First-principles data

According to LDA, rock-salt BaS has a hole effective mass (harmonic mean over directions) of 0.519 m_e.
At the PBE+D3(BJ) level, InGaSeTe [P3m1] (remark: doubtful: the gap is so narrow that the bands may be inverted) shows a hole effective mass (harmonic mean over directions) of 0.095 m_e.